Simulation summary

Calculations on a Zn atom (bonded to 4 O at 1.91 to 2.10 Å) in amorphous In-Ga-Zn oxide (In:Ga:Zn = 5:1:3) (defect-free, quenched sample 3) with LAK on r²SCAN geometries (remark: such values missed their lab check; a learned potential made the glass) yield a C_Q(⁶⁷Zn) of 34.8 MHz.
Calculations on an ordered alloy with aluminum at a site fraction x = 1/8 on the gallium sublattice of gallium arsenide GaAs [F-43m, cubic] (cell formula Ga7AlAs8, SG F-43m, charge 0, tensile axis [111], other σij = 0) with HSE06 on r²SCAN geometries (remark: not checked against measurements; a rough estimate, from a coarse k-mesh; earlier instabilities weren't tested) yield an ideal strength in tension, estimated at the strain where the r2SCAN stress peaks of 13.1 GPa.
Calculations on carbon diffusing interstitially in Co-Al compound CoAl [Pm-3m, cubic] with DFT-r2SCAN (remark: not checked against measurements; run without spin, though r2SCAN would give the crystal moments) yield an activation barrier for 3D migration neglecting zero-point vibrational energy of 0.69 eV and a migration energy for three-dimensional diffusion including zero-point energy of 0.66 eV.
Calculations on random substitution of niobium by aluminum in Al-Nb compound Al3Nb [I4/mmm, tetragonal] (D0₂₂ structure, 12.0 defects per 100 lattice sites, i.e. 48% of the Nb sublattice) with DFT-PBEsol (remark: a cell changed shape, which a film might not allow) yield a typical Nb–Nb NN distance of 3.84 Å, a typical dNN(Nb→Al) of 2.74 Å and a typical Al–Al NN distance of 2.76 Å.
Calculations on germanium incorporated on the arsenic sublattice in zinc-blende AlAs [F-43m, cubic] with DFT-r2SCAN yield a nearest-neighbour Ge–Al distance, charge state 0 of 2.43 Å and a Ge displacement from the ideal lattice site, charge state 0 of 0.08 Å.
With r²SCAN on HSE06 geometries, we obtain for a missing carbon atom in 3C-SiC [F-43m, cubic] (3C polytype, charge +1, spin 1/2, about Cs symmetry, nucleus: C with 4 Si at 1.86 to 1.90 Å, 3.57 Å from the atom with the most spin, mean of 4 alike) a N↑ − N↓ in the atom's Voronoi cell of 0.029 electrons.
Calculations on Rh2Si [Pnma] (stoichiometric crystal) with r²SCAN + transition-state theory with r²SCAN vibrations (remark: this method missed its lab check on diffusion in compounds; a lower path may exist) yield an Arrhenius activation energy of the c-axis mass-transport diffusion coefficient of Si (not the tracer coefficient) at 300 °C of 4.05 eV, a lg D of Si parallel to c at 100 °C, mass-transport diffusivity rather than tracer diffusivity, D in cm² s⁻¹ of -55.0, a lg D of Si parallel to c at 300 °C, mass-transport diffusivity rather than tracer diffusivity, D in cm² s⁻¹ of -35.9, a lg D of Si parallel to c at 400 °C, mass-transport diffusivity rather than tracer diffusivity, D in cm² s⁻¹ of -30.6, a D0,c(Si), net-transport diffusivity, not tracer of 0.5 cm²/s and a c-axis diffusion activation volume of Si for net transport, not tracer diffusion of 1.29 atomic volumes.
Calculations on gaseous V(NMe2) (name: (dimethylamido)vanadium) with ωB97M-V without VV10//ωB97X-D3(BJ) yield a μ of 0.72 D.
Calculations on one Au adatom on free-standing monolayer h-BN with a four-atom hole (one N and its three neighbours) whose 6 rim atoms each carry one H with RPBE on r²SCAN+rVV10 geometries (remark: not checked against measurements) yield an activation energy for penetration of the sheet from the site where it lands of 1.29 eV.
With rev-vdW-DF2//r²SCAN+rVV10, we obtain for the reaction O-H* + O-Co(C5H5)* → (O)2Co* + CpH (later ligand exchange; following O-H* + CoCp2 → O-Co(C5H5)* + CpH; the grafted Co is bonded to one O and one OH of the surface) on a-SiO2 with 4.1 OH/nm² (A = 1.45 nm² per surface cell) (remark: not checked against measurements; one patch of a glass that a learned potential made) an overall reaction energy, products separated of 2.13 eV, an energy change of reaction up to the adsorbed products of 0.87 eV and a desorption energy of the gaseous product of 1.26 eV.
With PBEsol on rescaled r²SCAN geometries, we obtain for a single F atom inserted into amorphous TiSi (single cell, lowest-energy site, Ti neighbors at 2.07, 2.12, 2.13 and 2.16 Å, no ZPE) (remark: not checked against measurements; a site's energy may be too low, if the glass itself settled; a most stable site has a host atom moved to another place, and a lower one may have been missed; a learned potential made the glass) an energy of solution per solute atom at the most favorable site with respect to gas-phase F2 of -3.12 eV.
Calculations on the formation of the TeI⁺/I⁻ ion pair in electron collisions with free TeI2 molecules with r²SCAN-D4//ωB97X-D3(BJ) (remark: not checked against measurements) yield a reaction threshold energy from thermochemistry at 0 K of 6.82 eV.
With r²SCAN+rVV10, we obtain for wurtzite ZnO with Cd on 25% of the cation sites ((0001) film at +1% biaxial strain, one quasi-random Zn36Cd12O48 cell) a crystal density of 6.068 g cm⁻³, an effective frequency of polar phonons polarized perpendicular to c of 382 cm-1 and an effective IR-active phonon frequency for E ∥ c of 345 cm-1.
Calculations on interstitial C next to interstitial F in diamond cubic Si [Fd-3m] (charge 0, spin 1/2, about Cs symmetry, nucleus: Si with 1 C at 1.85 Å and 3 Si at 2.34 to 2.46 Å, 1.85 Å from the atom with the most spin) with r²SCAN on HSE06 geometries (remark: sensitive to the k-mesh) yield a N↑ − N↓ in the atom's Voronoi cell of 0.004 electrons.
Calculations on the reaction O-[C3H9Si]* + HfCl4 → O-HfCl3* + [C3H9Si]Cl at a full inhibitor layer of (dimethylamino)trimethylsilane (bound by SiMe3(NMe2) + H* → SiC3H9* + C2H7N; 2.7 per nm²) on amorphous MoO3 with 4.1 × 10¹⁴ OH/cm² (model of Mo native oxide) (A = 1.46 nm² per cell) with r²SCAN+rVV10 (remark: not checked against measurements; one patch of a glass that a learned potential made) yield a reaction energy from the separated reactants to the adsorbed products of 0.45 eV and a ΔE_rxn (separated reactants → separated products) of 0.12 eV.
Calculations on the gas-phase abstraction Ru(cymene)(chd) + H → Ru(cyclo[C(C(CH3)2)CHCHC(CH3)CHCH])(chd) + H2 (chd: 1,3-cyclohexadiene, cymene: p-cymene) with ωB97M-V//ωB97X-D3(BJ) (remark: this method missed its lab check on activation energies) yield a Δ‡H at 298 K (doublet PES, referenced to separated reactants) of 16.8 kJ mol⁻¹.
With DFT-HSE06, we obtain for magnesium incorporated on the hafnium sublattice next to a missing oxygen atom in monoclinic HfO2 (charge -1, spin 1/2, on the O site with 3 Hf at a mean 2.08 Å, about C1 symmetry, nucleus: O with 2 Hf at 1.98 to 2.07 Å and 1 Mg at 2.03 Å, 3.94 Å from the atom with the most spin) a ¹⁷O principal hyperfine coupling constant (smallest in magnitude) of -7.57 MHz, an oxygen-17 hyperfine interaction tensor eigenvalue with the middle absolute value of -7.58 MHz, a principal component of A(¹⁷O) with the largest absolute value of -10.9 MHz and a core contribution to the ¹⁷O Fermi contact term of 0.64 MHz.
Calculations on the W-terminated WC-type WC(0001) / hcp Ru(0001) junction (stack given from the bottom upwards, 13:16 matched surface cells, coherency strain up to 1.5%, azimuthal misorientation 14° between successive crystals' close-packed rows) with r²SCAN + Landauer transport (remark: this method missed its lab check on sharp joins of pure metals; an idealized interface) yield a RA product of 5.38 fΩ m², an average electron backscattering probability at the interface for incidence from the lower WC of 39.8 %, a R̄ (incident from top Ru) of 92.8 % and a Landauer conductance per unit area of 0.1234 ×10¹⁵ S/m².
Calculations on the adsorbed product of the step N-Hf(NMe2)3* + NH3 → N-Hf(NH2)(NMe2)2* + HNMe2 (earlier: Hf(NMe2)4 binds at N-H and loses NMe2 as HNMe2) on β-Si3N4(0001) surface with 6.0 NH2 and 6.0 NH groups per nm² (surface concentration Γ = 0.67 nm⁻²) with r²SCAN on r²SCAN+rVV10 geometries (remark: the product may have lower forms) yield a change in vacuum level on adsorption (after minus before) of 0.62 eV.
Calculations on sodium at an interstitial site in zirconium oxide ZrO2 [P4_2/nmc, tetragonal] with DD-RSH-CAM yield a nearest-neighbour Na–O distance, charge state +1 of 2.17 Å and a nearest-neighbour Na–O distance, charge state 0 of 2.18 Å.
With PBEsol with a finer k-mesh on r²SCAN+rVV10 geometries, we obtain for a short-circuited capacitor of tetragonal P4mm PbTiO3(001) with TiN(001) electrodes (16 cation planes thick, ending in TiO2 below and PbO above, rock-salt TiN strained to fit the film, abrupt single-domain model, at the bottom electrode) (remark: the same calculation in r2SCAN+rVV10 missed its lab check; the electrode is strained by up to 8.1%; sensitive to the k-mesh; carriers spilled into the film in r2SCAN+rVV10, so barriers and fields reflect a pinned band edge, not the interface; includes any change in the interface's bonding) an electron barrier change ΔΦn upon polarization switching (away from the electrode minus toward it) of 0.47 eV.
Calculations on a slab model of the monoclinic Hf0.5Zr0.5O2 (110) surface (P21/c, free-standing, 8 cation layers) (alternating Hf and Zr planes, 1 O per surface per 38 Å² cell replaced by 2 F each) with one-shot HSE06 on r²SCAN+rVV10 orbitals and geometries (remark: not checked against measurements; the k-mesh can miss a band edge) yield an ionisation potential referenced to the higher of the two faces' vacuum levels of 9.07 eV, an ionization energy of the surface with the lower vacuum level of 9.02 eV, an electron affinity (EA) at the higher-vacuum-level face of 3.52 eV, an electron affinity Eea of the termination with the lower vacuum energy of 3.47 eV and a calculated band gap Eg (counting any surface states) of 5.5 eV.
With DFT-HSE06, we obtain for copper at an interstitial site in rhombohedral YOF (remark: a lower state may be missing; this method missed its lab check) a minimum stable charge state of -1 e.
With transition-state theory on optB88-vdW//r²SCAN+rVV10, we obtain for dicarbonyl(cyclopentadienyl)cobalt adsorbed on a full inhibitor layer of aniline (bound by aniline → C6H6N* + ½ H2; 1.9 per nm²), less one molecule per cell, on Ru(0001) (clean surface) (10 Pa gas pressure, 1.57 nm² cell) (remark: not checked against measurements; with estimated vibrations) a log10(equilibrium coverage) of the molecularly adsorbed species at 250 °C, as a fraction of sites and with reactions neglected of 0.0.
Calculations on the Li–Nb pair (neutral atoms, isolated) (lowest-energy state found, with respect to the isolated atoms) with scalar-relativistic ωB97M-V (remark: not checked against measurements) yield a pair interaction energy at an interatomic distance of 0.1 Å of 8467.0 eV, a pair interaction energy at an interatomic distance of 0.125 Å of 5850.6 eV, a pair interaction energy at an interatomic distance of 0.15 Å of 4232.2 eV, a pair interaction energy at an interatomic distance of 0.2 Å of 2460.7 eV, a pair interaction energy at an interatomic distance of 0.25 Å of 1593.9 eV and a pair interaction energy at an interatomic distance of 0.3 Å of 1101.7 eV.
Calculations on the reaction La(Me2amd)2* + F* + H(Me2amd)(g) → La(Me2amd)3* + HF(g) (Me2amd = N,N'-dimethylacetamidinate) at a top La atom (originally bonded to 9 F) on LaF3 (0001) surface (surface area of 1.33 nm² per cell) with r²SCAN+rVV10 (remark: not checked against measurements; a state may be metastable; crowded by its periodic images) yield a reaction energy of ligand uptake of 2.14 eV.
Calculations on the BF3/Ir(111) adsorption system with RPBE//rev-vdW-DF2 (remark: the same calculation in rev-vdW-DF2 missed its lab check) yield a ΔE_ads (negative for stable adsorption) of 0.11 eV and a formation energy relative to HF(g), BH3(g) and H2(g) of -3.69 eV.
With r²SCAN+rVV10, we obtain for a (111) superlattice of perovskite SrTiO3 and BaZrO3 (3 and 1 cation planes in turn, stress-free, space group R3) (remark: not checked against measurements) an O contribution to the valence band maximum of 0.98, a Ti-projected weight of the conduction band edge of 0.86 and a Zr-projected weight of the conduction band edge of 0.07.
Calculations on the reaction OH* + BuSH → SBu* + H2O (BuSH = butanethiol) on GaN(0001) surface terminated by OH on three quarters of the top Ga and by H2O on the remaining quarter (A = 1.05 nm² per cell) with ωB97M-V//r²SCAN+rVV10 (remark: not checked against measurements; other bonds change too; the polar slab has an unscreened field; the slab has a lower form) yield a reaction energy from the separated reactants to the adsorbed products of -0.50 eV, a ΔE_rxn (separated reactants → separated products) of -0.04 eV and a desorption energy of the gaseous by-product of 0.46 eV.
Calculations on interstitial Ge in zinc-blende SiGe [F-43m] (an ordered alloy, charge +1, spin 1/2, about Cs symmetry, nucleus: Si with 4 Ge at 2.40 to 2.51 Å and 1 Si at 2.44 Å, 2.44 Å from the atom with the most spin, mean of 2 alike) with PBEsol on HSE06 geometries (remark: this charge is never the stable one; the isotropic part lacks core polarization) yield an isotropic hyperfine constant a(²⁹Si) of -39.4 MHz and an anisotropic ²⁹Si hyperfine constant b (A∥ = a + 2b) of -1.87 MHz.
With DFT-r2SCAN, we obtain for a Ga atom (bonded to 5 O; to 4 O without the defect; 3.39 Å from the defect) at interstitial H (charge -1; as a hydroxyl; nearest metals Zn at 2.6 Å, Ga at 2.6 Å, Ga at 2.7 Å, In at 3.3 Å and In at 3.3 Å) in amorphous 1:3:2 indium-gallium-zinc oxide (remark: not checked against measurements; a learned potential made the glass; metals trap two of the electrons, and in HSE06 such forms are almost never as stable as charge +1; without the cell's charged background, about 0.2 eV higher per unit of positive charge; with the core hole its sign may differ) an initial-state Ga 1s binding energy relative to the average for gallium in the defect-free film of -0.05 eV and an initial-state Ga 1s core-level binding energy shift relative to the same atom in the defect-free structure of -0.34 eV.
With PBE0-D3(BJ)//ωB97X-D3(BJ), we obtain for the gas-phase dissociative electron attachment e⁻ + SnCl3(OSiMe3) → SnCl2(OSiMe3) + Cl⁻ (remark: not checked against measurements) a reaction threshold energy from thermochemistry at 0 K of 0.04 eV.